Simulation summary

| Compound | Symmetry | Case | Theory | Remark | Result |
|---|---|---|---|---|---|
| lithium monosilicide | I4$_{1}$/a | negative charge carriers (e⁻) | HSE06 + SOC | - | S at carrier concentration 1e+18 cm⁻³ and T = 300 K -451 uV/K; S at carrier concentration 1e+19 cm⁻³ and T = 300 K -272 uV/K; S at carrier concentration 1e+20 cm⁻³ and T = 300 K -117 uV/K; S at carrier concentration 1e+21 cm⁻³ and T = 300 K -43 uV/K |
| HP-clinoenstatite magnesium metasilicate | - | negative charge carriers (e⁻) | r2SCAN + SOC | - | S at carrier concentration 1e+18 cm⁻³ and T = 300 K -384 uV/K; S at carrier concentration 1e+19 cm⁻³ and T = 300 K -195 uV/K; S at carrier concentration 1e+20 cm⁻³ and T = 300 K -59 uV/K |
| Sr$_{2}$ZnAsP | Cmc2$_{1}$ | negative charge carriers (e⁻) | HSE06 + SOC | - | S at carrier concentration 1e+18 cm⁻³ and T = 300 K -317 uV/K; S at carrier concentration 1e+19 cm⁻³ and T = 300 K -166 uV/K; S at carrier concentration 1e+20 cm⁻³ and T = 300 K -76 uV/K; S at carrier concentration 1e+21 cm⁻³ and T = 300 K -35 uV/K |
| 1T-titanium disulfide | - | holes | r2SCAN + SOC | The undoped crystal's own electrons and holes change the coefficient by 10 μV/K or more up to 10¹⁹ per cm³ at 300 K, up to 10²⁰ at 600 K and up to 10²⁰ at 900 K, and the second set's often at heavier doping and lower temperature too. Those values hang on the gap, and on giving electrons and holes the same relaxation time. r2SCAN usually makes a gap too narrow. HSE06 gives these bands a gap of 0.57 eV | S at carrier concentration 1e+18 cm⁻³ and T = 300 K 132 uV/K; S at carrier concentration 1e+19 cm⁻³ and T = 300 K 211 uV/K; S at carrier concentration 1e+20 cm⁻³ and T = 300 K 125 uV/K; S at carrier concentration 1e+21 cm⁻³ and T = 300 K 43 uV/K |
| delta-germanium disulfide | - | negative charge carriers (e⁻) | HSE06 hybrid DFT | - | S at carrier concentration 1e+18 cm⁻³ and T = 300 K -482 uV/K; S at carrier concentration 1e+19 cm⁻³ and T = 300 K -288 uV/K; S at carrier concentration 1e+20 cm⁻³ and T = 300 K -124 uV/K; S at carrier concentration 1e+21 cm⁻³ and T = 300 K -63 uV/K |
| CaThBr6 | Pmma | electrons | r2SCAN + SOC | The electrons are so heavy that they may hop rather than move in bands, which the calculation assumes | S at carrier concentration 1e+18 cm⁻³ and T = 300 K -756 uV/K; S at carrier concentration 1e+19 cm⁻³ and T = 300 K -557 uV/K; S at carrier concentration 1e+20 cm⁻³ and T = 300 K -359 uV/K; S at carrier concentration 1e+21 cm⁻³ and T = 300 K -159 uV/K |
| Sb2F7 | P21/m | electrons | HSE06 + SOC | - | S at carrier concentration 1e+18 cm⁻³ and T = 300 K -645 uV/K; S at carrier concentration 1e+19 cm⁻³ and T = 300 K -447 uV/K; S at carrier concentration 1e+20 cm⁻³ and T = 300 K -256 uV/K; S at carrier concentration 1e+21 cm⁻³ and T = 300 K -91 uV/K |
| SrLa$_{2}$O$_{4}$ | Fd$\bar{3}$m | negative charge carriers (e⁻) | HSE06 + SOC | - | S at carrier concentration 1e+18 cm⁻³ and T = 300 K -398 uV/K; S at carrier concentration 1e+19 cm⁻³ and T = 300 K -209 uV/K; S at carrier concentration 1e+20 cm⁻³ and T = 300 K -88 uV/K; S at carrier concentration 1e+21 cm⁻³ and T = 300 K -41 uV/K |
| thallium hexachloroplatinate | Fm$\bar{3}$m | negative charge carriers (e⁻) | HSE06 + SOC | - | S at carrier concentration 1e+18 cm⁻³ and T = 300 K -528 uV/K; S at carrier concentration 1e+19 cm⁻³ and T = 300 K -331 uV/K; S at carrier concentration 1e+20 cm⁻³ and T = 300 K -150 uV/K; S at carrier concentration 1e+21 cm⁻³ and T = 300 K -40 uV/K |
| Sr2GeF8 | C2/m | holes | HSE06 + SOC | - | S at carrier concentration 1e+18 cm⁻³ and T = 300 K 733 uV/K; S at carrier concentration 1e+19 cm⁻³ and T = 300 K 535 uV/K; S at carrier concentration 1e+20 cm⁻³ and T = 300 K 335 uV/K; S at carrier concentration 1e+21 cm⁻³ and T = 300 K 122 uV/K |
| K$_{3}$(B$_{12}$H$_{12}$)I | R$\bar{3}$m | negative charge carriers (e⁻) | HSE06 + SOC | - | S at carrier concentration 1e+18 cm⁻³ and T = 300 K -385 uV/K; S at carrier concentration 1e+19 cm⁻³ and T = 300 K -196 uV/K; S at carrier concentration 1e+20 cm⁻³ and T = 300 K -60 uV/K |
| InTaO$_{3}$ | C2/m | holes | HSE06 + SOC | - | S at carrier concentration 1e+18 cm⁻³ and T = 300 K 675 uV/K; S at carrier concentration 1e+19 cm⁻³ and T = 300 K 477 uV/K; S at carrier concentration 1e+20 cm⁻³ and T = 300 K 282 uV/K; S at carrier concentration 1e+21 cm⁻³ and T = 300 K 102 uV/K |
| Ag$_{3}$NbSe$_{2}$S$_{2}$ | Cmm2 | holes | r2SCAN + SOC | - | S at carrier concentration 1e+18 cm⁻³ and T = 300 K 527 uV/K; S at carrier concentration 1e+19 cm⁻³ and T = 300 K 336 uV/K; S at carrier concentration 1e+20 cm⁻³ and T = 300 K 180 uV/K; S at carrier concentration 1e+21 cm⁻³ and T = 300 K 69 uV/K |
| SrGe$_{3}$S$_{4}$ | Pm | holes | HSE06 + SOC | - | S at carrier concentration 1e+18 cm⁻³ and T = 300 K 531 uV/K; S at carrier concentration 1e+19 cm⁻³ and T = 300 K 333 uV/K; S at carrier concentration 1e+20 cm⁻³ and T = 300 K 146 uV/K; S at carrier concentration 1e+21 cm⁻³ and T = 300 K 29 uV/K |
| Zn$_{2}$Ni$_{3}$O$_{8}$ | C2/m | negative charge carriers (e⁻) | HSE06 + SOC | - | S at carrier concentration 1e+18 cm⁻³ and T = 300 K -611 uV/K; S at carrier concentration 1e+19 cm⁻³ and T = 300 K -414 uV/K; S at carrier concentration 1e+20 cm⁻³ and T = 300 K -231 uV/K; S at carrier concentration 1e+21 cm⁻³ and T = 300 K -108 uV/K |
| spinel cadmium thioaluminate | - | holes | HSE06 + SOC | - | S at carrier concentration 1e+18 cm⁻³ and T = 300 K 692 uV/K; S at carrier concentration 1e+19 cm⁻³ and T = 300 K 493 uV/K; S at carrier concentration 1e+20 cm⁻³ and T = 300 K 296 uV/K; S at carrier concentration 1e+21 cm⁻³ and T = 300 K 110 uV/K |
| hexagonal perovskite rubidium magnesium hydride | P6$_{3}$/mmc | holes | HSE06 + SOC | - | S at carrier concentration 1e+18 cm⁻³ and T = 300 K 577 uV/K; S at carrier concentration 1e+19 cm⁻³ and T = 300 K 379 uV/K; S at carrier concentration 1e+20 cm⁻³ and T = 300 K 189 uV/K; S at carrier concentration 1e+21 cm⁻³ and T = 300 K 60 uV/K |
| MgTi2O5 | C2/c | electrons | HSE06 + SOC | - | S at carrier concentration 1e+18 cm⁻³ and T = 300 K -680 uV/K; S at carrier concentration 1e+19 cm⁻³ and T = 300 K -482 uV/K; S at carrier concentration 1e+20 cm⁻³ and T = 300 K -287 uV/K; S at carrier concentration 1e+21 cm⁻³ and T = 300 K -118 uV/K |
| calcium orthovanadate | C2/m | negative charge carriers (e⁻) | r2SCAN + SOC | - | S at carrier concentration 1e+18 cm⁻³ and T = 300 K -665 uV/K; S at carrier concentration 1e+19 cm⁻³ and T = 300 K -467 uV/K; S at carrier concentration 1e+20 cm⁻³ and T = 300 K -274 uV/K; S at carrier concentration 1e+21 cm⁻³ and T = 300 K -112 uV/K |
| silicon monotelluride | Cmc2$_{1}$ | holes | HSE06 + SOC | - | S at carrier concentration 1e+18 cm⁻³ and T = 300 K 545 uV/K; S at carrier concentration 1e+19 cm⁻³ and T = 300 K 351 uV/K; S at carrier concentration 1e+20 cm⁻³ and T = 300 K 186 uV/K; S at carrier concentration 1e+21 cm⁻³ and T = 300 K 74 uV/K |
| K$_{2}$SiO$_{2}$(NH$_{2}$)$_{2}$ | P2$_{1}$/c | negative charge carriers (e⁻) | HSE06 + SOC | - | S at carrier concentration 1e+18 cm⁻³ and T = 300 K -398 uV/K; S at carrier concentration 1e+19 cm⁻³ and T = 300 K -207 uV/K; S at carrier concentration 1e+20 cm⁻³ and T = 300 K -65 uV/K |
| CsCu$_{2}$Sc$_{3}$Te$_{6}$ | C2/m | holes | HSE06 + SOC | - | S at carrier concentration 1e+18 cm⁻³ and T = 300 K 345 uV/K; S at carrier concentration 1e+19 cm⁻³ and T = 300 K 163 uV/K; S at carrier concentration 1e+20 cm⁻³ and T = 300 K 49 uV/K |
| Ag2VO2(AsO4) | P-1 | electrons | HSE06 + SOC | - | S at carrier concentration 1e+18 cm⁻³ and T = 300 K -701 uV/K; S at carrier concentration 1e+19 cm⁻³ and T = 300 K -503 uV/K; S at carrier concentration 1e+20 cm⁻³ and T = 300 K -305 uV/K; S at carrier concentration 1e+21 cm⁻³ and T = 300 K -110 uV/K |
| Cs$_{3}$GeF$_{7}$ | P4/mbm | negative charge carriers (e⁻) | HSE06 + SOC | - | S at carrier concentration 1e+18 cm⁻³ and T = 300 K -408 uV/K; S at carrier concentration 1e+19 cm⁻³ and T = 300 K -217 uV/K; S at carrier concentration 1e+20 cm⁻³ and T = 300 K -71 uV/K |
| CaBiSbO$_{6}$ | P$\bar{3}$1c | negative charge carriers (e⁻) | HSE06 + SOC | - | S at carrier concentration 1e+18 cm⁻³ and T = 300 K -394 uV/K; S at carrier concentration 1e+19 cm⁻³ and T = 300 K -205 uV/K; S at carrier concentration 1e+20 cm⁻³ and T = 300 K -66 uV/K |
| Li4Ca3Si2N6 | C2/m | holes | r2SCAN + SOC | - | S at carrier concentration 1e+18 cm⁻³ and T = 300 K 589 uV/K; S at carrier concentration 1e+19 cm⁻³ and T = 300 K 392 uV/K; S at carrier concentration 1e+20 cm⁻³ and T = 300 K 204 uV/K; S at carrier concentration 1e+21 cm⁻³ and T = 300 K 55 uV/K |
| BaSi(AsO$_{4}$)$_{2}$ | C2/m | holes | r2SCAN + SOC | - | S at carrier concentration 1e+18 cm⁻³ and T = 300 K 705 uV/K; S at carrier concentration 1e+19 cm⁻³ and T = 300 K 506 uV/K; S at carrier concentration 1e+20 cm⁻³ and T = 300 K 309 uV/K; S at carrier concentration 1e+21 cm⁻³ and T = 300 K 121 uV/K |
| cristobalite-like germanium diselenide | I$\bar{4}$2d | negative charge carriers (e⁻) | HSE06 + SOC | - | S at carrier concentration 1e+18 cm⁻³ and T = 300 K -496 uV/K; S at carrier concentration 1e+19 cm⁻³ and T = 300 K -300 uV/K; S at carrier concentration 1e+20 cm⁻³ and T = 300 K -126 uV/K; S at carrier concentration 1e+21 cm⁻³ and T = 300 K -41 uV/K |
| titanium triselenide | P2$_{1}$/m | holes | HSE06 + SOC | - | S at carrier concentration 1e+18 cm⁻³ and T = 300 K 489 uV/K; S at carrier concentration 1e+19 cm⁻³ and T = 300 K 294 uV/K; S at carrier concentration 1e+20 cm⁻³ and T = 300 K 113 uV/K; S at carrier concentration 1e+21 cm⁻³ and T = 300 K 42 uV/K |
| MgZn$_{2}$O$_{3}$ | Imm2 | negative charge carriers (e⁻) | HSE06 + SOC | - | S at carrier concentration 1e+18 cm⁻³ and T = 300 K -338 uV/K; S at carrier concentration 1e+19 cm⁻³ and T = 300 K -156 uV/K; S at carrier concentration 1e+20 cm⁻³ and T = 300 K -43 uV/K |
| arsenic dioxide | Pnma | holes | r2SCAN + SOC | - | S at carrier concentration 1e+18 cm⁻³ and T = 300 K 737 uV/K; S at carrier concentration 1e+19 cm⁻³ and T = 300 K 539 uV/K; S at carrier concentration 1e+20 cm⁻³ and T = 300 K 341 uV/K; S at carrier concentration 1e+21 cm⁻³ and T = 300 K 146 uV/K |
| ScAlF6 | Fm-3m | holes | HSE06 + SOC | - | S at carrier concentration 1e+18 cm⁻³ and T = 300 K 813 uV/K; S at carrier concentration 1e+19 cm⁻³ and T = 300 K 615 uV/K; S at carrier concentration 1e+20 cm⁻³ and T = 300 K 417 uV/K; S at carrier concentration 1e+21 cm⁻³ and T = 300 K 220 uV/K |